Calculated properties

Task: estimate the PBEsol ΔSCF on r2SCAN+rVV10 geometries result for an Al atom (in C2H6Al; bonded to 2 C, and to 2 O of the surface) of reacted AlMe2Cl (split into C2H6Al (on Al and O) and Cl (on Al)) on bare amorphous Al2O3 (coverage 0.90 per nm²) (remark: not checked against measurements; one small patch, and a learned potential made the glass; other products may be lower).
Answer: core-level Al 2p3/2 binding-energy shift (relative to Al bonded to 2 C and Cl in gaseous AlMe2Cl) -0.51 eV

Task: estimate the r2SCAN ΔSCF on r2SCAN+rVV10 geometries result for a surface Al atom (bonded to 6 Ru, and to 2 O of the adsorbate; 0.2 Å above the adsorbate-free surface's top heavy atom) beside reacted O2 (split into 2 × O (on Al and Ru)) on clean RuAl(110) (at a coverage of 1.00/nm²) (remark: its lab check passed, but had no case like this; other products may be lower).
Answer: core-level Al 2p3/2 binding-energy shift (relative to the substrate's own line) 0.85 eV, initial-state part of the Al 2p3/2 shift (relative to the substrate's own line) 0.59 eV and final-state (screening) part of the Al 2p3/2 shift (relative to the substrate's own line) 0.26 eV